We ran HSE06 on Mg3PtO5 [C2/m] and found that its calculated lowest direct bandgap is 4.01 eV.
We ran r²SCAN on LaCuZn [P63/mmc] (no spin) and found that its calculated electronic band gap is 0.0 eV.
When In4NiCa [Cmcm] is calculated with r²SCAN, the density is 6.90 g cm⁻³, the energy relative to competing phases is 14 meV atom⁻¹, the cohesive energy per atom is 3.10 eV atom⁻¹ and the density of states at the Fermi energy is 0.33 per eV per atom.
We ran PBE on WCoOF6 [Cmc21] and found that its density is 4.71 g cm⁻³, its energy relative to competing phases is 41 meV atom⁻¹ and its cohesive energy per atom is 4.89 eV atom⁻¹.